{"formula": "hcp cobalt", "sg": "P63/mmc", "case": "In_Co defect", "xc": "PBEsol", "remark": "the same calculation in RPBE missed its lab check", "Ω_rel [Å^3]": 8.2, "slope of the defect formation energy versus biaxial strain in the (001) plane (tensile positive) [meV/%]": -171, "strain derivative of the defect formation energy under uniaxial tension along [100] [meV/%]": -50}
{"formula": "IGZO", "sg": "P2/m", "case": "Al_Ga-O_i associate, with its cations ordered, in its lowest form at each charge", "xc": "DD-r2SCAN", "remark": "not checked against measurements", "relaxation volume in charge state +1 with the Fermi level at the valence band maximum [Å^3]": 9.9, "Ω_rel for q = +1 with EF at the conduction-band minimum [Å^3]": 13.6}
{"formula": "rhombohedral LAO", "case": "V_La defect, in its lowest form at each charge", "xc": "DD-r2SCAN", "remark": "rough, as the host's stress is far from linear; not checked against measurements", "relaxation volume in charge state -1 with the Fermi level at the valence band maximum [Å^3]": 0.6, "Ω_rel for q = -1 with EF at the conduction-band minimum [Å^3]": 1.9}
{"formula": "copper dialuminide", "sg": "I4/mcm", "case": "H_i defect", "xc": "r²SCAN", "Ω_rel (supercell size: 192 sites) [Å^3]": 6.3, "shortest defect–Al distance [angstrom]": 1.64, "Bader net charge of the hydrogen atom forming the defect [e]": -0.94}
{"formula": "4H-SiC", "sg": "P63mc", "case": "N on C's site, in its lowest form at each charge", "xc": "HSE06", "remark": "not checked against measurements", "relaxation volume in charge state +1 with the Fermi level at the valence band maximum [Å^3]": -2.8, "Ω_rel for q = +1 with EF at the conduction-band minimum [Å^3]": -2.4, "dE_f/dε_∥ ((001) biaxial strain, tension positive, charge state +1, EF = E_VBM) [meV/%]": 34, "formation energy strain slope, uniaxial tension ∥ [100], q = +1, EF − E_VBM = 0 [meV/%]": 13}
{"formula": "silicon", "sg": "Fd-3m", "case": "Te_Si at the (111) extrinsic stacking fault, charge 0", "xc": "r2SCAN (VASP)", "relaxation volume far from the fault [Å^3]": 10.5}
{"formula": "zinc-blende GeSi", "case": "C_i defect, an ordered alloy, in its lowest form at each charge", "xc": "HSE06", "remark": "not checked against measurements", "relaxation volume in charge state +1 with the Fermi level at the valence band maximum [Å^3]": 10.8, "Ω_rel for q = +1 with EF at the conduction-band minimum [Å^3]": 8.0, "(dE_f/dε_∥)_min over orientations, (001) biaxial strain, tension positive, q = +1, EF = E_VBM [meV/%]": -150, "max. slope of formation energy vs. (001) biaxial tensile strain across orientational variants of the defect, q = +1, EF = VBM [meV/%]": 78, "strain derivative of the defect formation energy for uniaxial stress along [110] (tensile strain positive), charge state +1, EF at the VBM, minimum over defect orientations [meV/%]": -72, "maximum strain derivative of the defect formation energy over orientations, uniaxial tension along [110], charge state +1, Fermi level at the VBM [meV/%]": 95}
{"formula": "HZO", "sg": "Pc", "case": "F_O-F_O associate, an ordered alloy, in its lowest form at each charge", "xc": "r²SCAN", "remark": "not checked against measurements", "relaxation volume in charge state -2 with the Fermi level at the valence band maximum [Å^3]": 5.7, "Ω_rel for q = -2 with EF at the conduction-band minimum [Å^3]": 1.5, "dE_f/dε_∥ ((001) biaxial strain, tension positive, charge state -2, EF = E_VBM) [meV/%]": 39, "formation energy strain slope, uniaxial tension ∥ [100], q = -2, EF − E_VBM = 0 [meV/%]": 84}